diamond cubic elemental silicon (Fd$\bar{3}$m, cubic), substitutional Cd (CdSi), charge 0, spin 1, about C3v symmetry, nucleus: Si with 3 Si at 2.31 to 2.34 Å and 1 Cd at 2.57 Å, with the most spin, mean of 3 alike / HSE06 (remark: the ground state is unsure; the isotropic part lacks core polarization) / ²⁹Si isotropic hyperfine coupling constant -37.8 MHz / anisotropic ²⁹Si hyperfine constant b (A∥ = a + 2b) -17.6 MHz